HfTi5Sn3 (P6_3/mcm) by r2SCAN => mean Bader charge (Hf) 0.62 e, mean Bader charge (Ti) 0.81 e, mean Bader charge (Sn) -1.55 e
CrNi5Rh6 (Cmmm) by r2SCAN => mean Bader charge (Cr) 0.99 e, mean Bader charge (Ni) 0.16 e, mean Bader charge (Rh) -0.30 e
Y2PdAu3Ge4 (P-4m2) by r2SCAN => mean Bader charge (Y) 1.80 e, mean Bader charge (Pd) -0.58 e, mean Bader charge (Au) -1.05 e, mean Bader charge (Ge) 0.03 e
Y2SnBi (Cmcm) by r2SCAN+rVV10 => mean Bader charge (Y) 1.61 e, mean Bader charge (Sn) -1.49 e, mean Bader charge (Bi) -1.73 e
Ca2FeCrO5 (Pnma) by r2SCAN+U => mean Bader charge (Ca) 1.58 e, mean Bader charge (Fe) 1.76 e, mean Bader charge (Cr) 1.86 e, mean Bader charge (O) -1.36 e
Ti3PdC (Cmcm) by r2SCAN => mean Bader charge (Ti) 1.35 e, mean Bader charge (Pd) -1.88 e, mean Bader charge (C) -2.16 e
BaPdAl4 (Cmcm) by r2SCAN => mean Bader charge (Ba) 1.00 e, mean Bader charge (Pd) -3.16 e, mean Bader charge (Al) 0.54 e
MgMn3Ru3P4 (P-6m2) by r2SCAN => mean Bader charge (Mg) 1.67 e, mean Bader charge (Mn) 0.81 e, mean Bader charge (Ru) -0.29 e, mean Bader charge (P) -0.81 e
orthorhombic perovskite KNbO3 by r2SCAN => mean Bader charge (K) 0.84 e, mean Bader charge (Nb) 2.85 e, mean Bader charge (O) -1.23 e
Ba2Rh2In3 (C2/m) by r2SCAN => mean Bader charge (Ba) 1.14 e, mean Bader charge (Rh) -1.05 e, mean Bader charge (In) -0.06 e
Ba3MgRhO6 (R-3c) by r2SCAN => mean Bader charge (Ba) 1.54 e, mean Bader charge (Mg) 1.74 e, mean Bader charge (Rh) 1.49 e, mean Bader charge (O) -1.31 e
KLi3GeS4 (P-1) by r2SCAN => mean Bader charge (K) 0.84 e, mean Bader charge (Li) 0.89 e, mean Bader charge (Ge) 1.45 e, mean Bader charge (S) -1.24 e
Ca2MgPt4Zn3 (P-4m2) by r2SCAN => mean Bader charge (Ca) 1.47 e, mean Bader charge (Mg) 1.56 e, mean Bader charge (Pt) -1.32 e, mean Bader charge (Zn) 0.26 e
AgNi(SO4)2 (C2/m) by r2SCAN+U => mean Bader charge (Ag) 1.17 e, mean Bader charge (Ni) 1.49 e, mean Bader charge (S) 4.09 e, mean Bader charge (O) -1.35 e
Ag3InF6 (P21/c) by r2SCAN => mean Bader charge (Ag) 0.79 e, mean Bader charge (In) 2.17 e, mean Bader charge (F) -0.76 e
NaMgIrO4 (Imma) by r2SCAN => mean Bader charge (Na) 0.88 e, mean Bader charge (Mg) 1.76 e, mean Bader charge (Ir) 2.00 e, mean Bader charge (O) -1.16 e
Li2ZnRhF8 (Cmmm) by r2SCAN => mean Bader charge (Li) 0.92 e, mean Bader charge (Zn) 1.51 e, mean Bader charge (Rh) 2.02 e, mean Bader charge (F) -0.67 e
CaCo6As4 (P-6m2) by r2SCAN => mean Bader charge (Ca) 1.33 e, mean Bader charge (Co) 0.13 e, mean Bader charge (As) -0.53 e
La4CuNiO8 (C2/m) by r2SCAN+U => mean Bader charge (La) 2.11 e, mean Bader charge (Cu) 1.13 e, mean Bader charge (Ni) 1.27 e, mean Bader charge (O) -1.35 e
Cs3O(NO2) (I4cm) by r2SCAN => mean Bader charge (Cs) 0.80 e, mean Bader charge (N) 0.43 e, mean Bader charge (O) -0.95 e
Sb2O2(Se2O5)(SeO3)2 (Pc) by r2SCAN => mean Bader charge (Sb) 3.17 e, mean Bader charge (Se) 2.17 e, mean Bader charge (O) -1.15 e
HfMn4Al (F-43m) by r2SCAN => mean Bader charge (Hf) 1.29 e, mean Bader charge (Mn) -0.44 e, mean Bader charge (Al) 0.48 e
YRhAl4 (Cmcm) by r2SCAN => mean Bader charge (Y) 1.55 e, mean Bader charge (Rh) -4.13 e, mean Bader charge (Al) 0.64 e
Ga2SiSe (I-42d) by r2SCAN => mean Bader charge (Ga) 0.51 e, mean Bader charge (Si) -0.20 e, mean Bader charge (Se) -0.82 e
C13H13AgN6O4 (P-1) by r2SCAN+rVV10 => mean Bader charge (Ag) 0.65 e, mean Bader charge (C) 0.42 e, mean Bader charge (O) -0.62 e, mean Bader charge (N) -0.84 e, mean Bader charge (H) 0.11 e
zircon-type HoVO4 by r2SCAN => mean Bader charge (Ho) 2.28 e, mean Bader charge (V) 2.27 e, mean Bader charge (O) -1.14 e
Ru2ZnSi (Fm-3m) by r2SCAN => mean Bader charge (Ru) -0.55 e, mean Bader charge (Zn) 0.49 e, mean Bader charge (Si) 0.61 e
Ba2CuSb3 (Fmmm) by r2SCAN+rVV10 => mean Bader charge (Ba) 1.31 e, mean Bader charge (Cu) -0.27 e, mean Bader charge (Sb) -0.78 e
NaPb2BiCl8 (P2/m) by r2SCAN+rVV10 => mean Bader charge (Na) 0.89 e, mean Bader charge (Pb) 1.35 e, mean Bader charge (Bi) 1.78 e, mean Bader charge (Cl) -0.67 e
La3AuSn3 (C2/m) by r2SCAN => mean Bader charge (La) 1.37 e, mean Bader charge (Au) -1.21 e, mean Bader charge (Sn) -0.97 e
VNi3Pd2 (Cmmm) by r2SCAN => mean Bader charge (V) 1.23 e, mean Bader charge (Ni) -0.09 e, mean Bader charge (Pd) -0.48 e
RhIrO4 (Cmmm) by r2SCAN => mean Bader charge (Rh) 1.61 e, mean Bader charge (Ir) 1.98 e, mean Bader charge (O) -0.90 e